First-principles data

* tetragonal Zr4TiZn5 (space group P4/mmm, #123), (1 1 0)-oriented surface, 6.9 Å thin film: r²SCAN surface energy γ 1.84 J/m²
* PtAg5 (space group P-62m), (10-10) surface, 17.0 Å film: EAM (force field) surface energy γ 1.13 J/m²
* monoclinic Mg5Ga2 (space group C2/c, #15), (0 0 1)-oriented surface, 11.3 Å thin film: LDA (remark: doubtful: it includes the strain energy of another functional's geometry) surface energy γ 0.94 J/m²
* tetragonal MgLaSn (space group I4/mmm, #139), (1 0 0)-oriented surface, 4.5 Å thin film: HSE06 (remark: doubtful: it includes the strain energy of another functional's geometry) surface energy γ 1.01 J/m²